MACE-MPA-0+D3(BJ) (machine-learned potential) gives S-site As (AsS) (next to 1 Hg and 3 Zn) in trigonal Cd<sub>2</sub>HgS<sub>6</sub>Zn<sub>3</sub> (P3m1, trigonal) (1/18 substitution) an energy of substitution of 1.66 eV. HSEsol gives the (110) facet of tetragonal Au<sub>2</sub>Y<sub>3</sub>Zn (P4/mmm, tetragonal) (slab thickness = 12.6 Å) a density of states N(E) averaged over approximately E<sub>F</sub> ± 0.2 eV of 0.593 states/eV per atom.